{"compound": "GeLa₂Mn₂O₇", "space_group": "P4̄2₁m, #113", "method": "r2SCAN", "density [g/cm³]": 5.48, "energy relative to competing phases [meV atom⁻¹]": 59, "cohesive energy Ec [eV atom⁻¹]": 5.86}
{"compound": "F₆Fe₂V", "space_group": "P4₂/mnm, #136", "method": "r2SCAN+U", "density [g/cm³]": 4.13, "energy relative to competing phases [meV atom⁻¹]": 2}
{"compound": "F₆Rb₂Zr", "space_group": "P3̄m1, #164", "method": "r2SCAN", "density [g/cm³]": 4.03, "energy relative to competing phases [meV atom⁻¹]": -12, "cohesive energy Ec [eV atom⁻¹]": 5.06}
{"compound": "chalcopyrite AgGaSe₂", "method": "r2SCAN", "density [g/cm³]": 5.60, "energy relative to competing phases [meV atom⁻¹]": -47, "measured": "density 5.84 g/cm³ (chalcopyrite, X-ray)"}
{"compound": "AlNa₃P₄Sr₃", "space_group": "P6₃mc, #186", "method": "r2SCAN+rVV10", "density [g/cm³]": 2.88, "energy relative to competing phases [meV atom⁻¹]": -24, "cohesive energy Ec [eV atom⁻¹]": 3.48}
{"compound": "Mn2TeSe", "space_group": "R-3m", "method": "r2SCAN", "density [g/cm³]": 5.91, "cohesive energy Ec [eV atom⁻¹]": 3.50}
{"compound": "O₄RuTi", "space_group": "I4₁/a, #88", "method": "r2SCAN+U", "density [g/cm³]": 5.58, "energy relative to competing phases [meV atom⁻¹]": 42}
{"compound": "Ir₂P₂Pm", "space_group": "P3₁21, #152", "method": "r2SCAN", "density [g/cm³]": 10.78, "DOS at EF [per eV per atom]": 0.668}